{"formula": "hydroxylated monoclinic HfO2(-111), with 2.3 terminal OH and 2.3 bridging OH per nm²", "case": "C atom (in C12H30N4W; bonded to N and 3 C; C-N 1.44 Å, C-C 1.53 to 1.54 Å) of reacted W(NtBu)2(NMe2)2 (turned into C12H31N4OW (with OH from the slab, on Hf and O)), coverage 0.57 per nm²", "xc": "PBEsol ΔSCF on r2SCAN+rVV10 geometries", "remark": "not checked against measurements; other products may be lower", "core-level C 1s binding-energy shift (relative to C bonded to N and 3 C in gaseous W(NtBu)2(NMe2)2) [eV]": 0.29}
{"formula": "gaseous 1-methylcyclopentadiene (MeCpH)", "case": "C atom (bonded to 3 H and C), molecule in isolation", "xc": "all-electron r2SCAN ΔSCF on r2SCAN+rVV10 geometries", "carbon 1s core-electron binding energy shift (ΔCEBE) from C bonded to 4 H in gaseous CH₄ [eV]": -0.13}
{"formula": "hydroxylated α-Al2O3(0001), with 15.3 bridging OH per nm²", "case": "C atom (in a molecule with no bond to the surface; bonded to 3 H and Si; one of 3 alike) of intact adsorbed SiMe3(OMe), coverage 0.73 per nm²", "xc": "r2SCAN ΔSCF on r2SCAN+rVV10 geometries", "remark": "not checked against measurements", "C 1s binding energy shift with respect to C bonded to 3 H and Si in gaseous methoxytrimethylsilane [eV]": -0.80, "initial-state part of the C 1s shift (relative to C bonded to 3 H and Si in gaseous SiMe3(OMe)) [eV]": 0.04, "final-state (screening) part of the C 1s shift (relative to C bonded to 3 H and Si in gaseous SiMe3(OMe)) [eV]": -0.84}
{"formula": "pristine Ru(0001)", "case": "C atom (bonded to 3 H and N, and to Ru of the surface; one of 2 alike) of intact adsorbed Ta(NMe2)5, surface concentration Γ = 0.99 nm⁻²", "xc": "PBEsol ΔSCF on r2SCAN+rVV10 geometries", "remark": "not checked against measurements; at best metastable, as a reacted form is lower", "C 1s binding energy plus the adsorbate-free surface's work function, minus the 1s binding energy of C bonded to 3 H and N in gas-phase Ta(NMe2)5 [eV]": -0.37}